Task: estimate the r²SCAN ΔSCF on r²SCAN+rVV10 geometries result for a Cl atom (in Cl3Zr; bonded to Zr) of the adsorbed product of the step O-H* + ZrCl4 → O-ZrCl3* + HCl on (-111)-oriented monoclinic HfO2 after surface hydroxylation (2.3 × 10¹⁴ terminal and 2.3 × 10¹⁴ bridging OH groups/cm²) (adsorbed at an areal density of 0.76/nm²) (remark: its lab check passed, but had no case like this; the product may have lower forms).
Answer: Cl 2p3/2 core-electron binding energy (CEBE) from the adsorbate-free substrate's vacuum level on a scale anchored to one measured line 203.74 eV

Q: What does PBEsol ΔSCF on r²SCAN+rVV10 geometries give for a Cl atom (bonded to Al of the surface; one of 4 alike) of intact adsorbed SnCl4 on pristine NiAl(110) (adsorbed at an areal density of 1.08/nm²) (remark: its lab check passed, but had no case like this; partly dissociated, with a bond stretched by over 18%; at best metastable, as a reacted form is lower)?
A: The E_B(Cl 2p3/2) (E_F = 0, calibrated to one experimental line) is 198.16 eV.